Calculated properties

Crystal & System & Functional & Result \\
\hline
transition state of the gas-phase protolysis Ru(C2H5)Cp(CO)2 + H2O2 → Ru(OOH)Cp(CO)2 + C2H6 & step 2 of 2 on the singlet surface & ωB97X-D3(BJ) & interatomic distance R(Ru-C) for the bond cleaved during the reaction 3.81 Å; MBO of the Ru–C bond that breaks in the reaction 0.02; interatomic distance R(H-O) for the bond cleaved during the reaction 2.83 Å; MBO of the H–O bond that breaks in the reaction 0.00; r(Ru–O) for the bond made in the reaction 2.34 Å; Mayer bond order of the Ru–O bond formed in the reaction 0.25 \\
transition state of the gas-phase protolysis Ru(CH3)Cp(CO)2 + HCl → Ru(CH3)Cl(CO)2 + CpH & on the singlet potential energy surface & ωB97X-V & breaking Ru–C bond length 2.34 Å; Ru-C Mayer bond order (breaking bond) 1.07; breaking H–Cl bond length 1.33 Å; H-Cl Mayer bond order (breaking bond) 0.82; forming Ru–Cl bond length 2.77 Å; Mayer bond order of the developing ruthenium–chlorine bond 0.27 \\